compound	case	functional	remark	lower bound for the base-10 logarithm of the ratio of uptake rates on clean, unterminated Si versus SiOCH at 500 °C	lower bound for the base-10 logarithm of the ratio of uptake rates on clean, unterminated Si versus SiOCH at 600 °C	log₁₀ of the bare Si to SiOCH uptake-rate ratio at 500 °C (upper limit)	log₁₀ of the bare Si to SiOCH uptake-rate ratio at 600 °C (upper limit)
bare Si(100), with buckled dimers (p(2×2)) versus methylated amorphous SiO2 (a model of SiOCH), with 2.8 Si-CH3 and 1.4 OH per nm²	initial uptake of Si2H6 with no inhibitor, under 10 Pa of precursor	transition-state theory on optB88-vdW//r²SCAN+rVV10 (no better than guessing on published processes)	r2SCAN+rVV10 missed its lab check on sticking probabilities; first steps on ideal surfaces, not a film's selectivity; one patch of a glass that a learned potential made; the limits are for a further step that takes 1 s or no time; the slab may have a lower form; this approach missed its lab check on selectivity	7.0	6.1	8.9	7.8